DFT-PBE predicts that monoclinic Ta₂Nb₄AsP₅ (Cm) (uniaxial [001] strain of -1%) has a calculated Eg of 0.00 eV. PBE+D3(BJ) gives rhombohedral BiSbSe₂Te (R3m) ((0001) in-plane biaxial strain of -1.5%) a strain component in the direction normal to (0001) of 1.639 %.